Crystal; Space group; Case; Method; Result
CuSb; P63/mmc; -; r²SCAN; bulk modulus 93 GPa
full-Heusler Ni2MnSb; -; j: 0.55, double counting: fixed, bands: r2scan, kelvin: 600; r2SCAN+DMFT at 600 K with J = 0.55 eV and a fixed double counting, paramagnetic, with an assumed rate for phonons; "paramagnet's resistivity at 600 K by DMFT 132 μΩ cm; paramagnet's Seebeck coefficient at 600 K by DMFT 16.5 μV/K"
Mn6FeCo5(100); Immm; -; r²SCAN; work function 4.50 eV
LuRu6P4; P-6m2; -; r²SCAN; "root-mean-square Fermi velocity 3.55 10⁵ m/s; plasma frequency along a 2.24 eV; plasma frequency along b 2.24 eV; plasma frequency along c 4.36 eV"